Calculations on the (101) surface of CoNiSi4 (P4/mmm) (12.3 Å film) with DFT-PBE yield a density of states within about 0.2 eV of the Fermi level of 0.256 states/eV per atom.

With DFT (LDA), we obtain for ZnHgCd2Te4 (No. 156) a calculated gap between filled and empty levels of 0.124 eV.

With DFT-PBEsol, we obtain for Ge substituting for Si in beta-Si3N4 (P63/m) (1 in 12) a substitution energy of 2.53 eV.

With DFT-PBE, we obtain for Zr substituting for Hf in HfGeO4 (I41/a) (1 in 4) a calculated widest gap near the Fermi level of 3.988 eV and a calculated gap between filled and empty levels of 3.988 eV.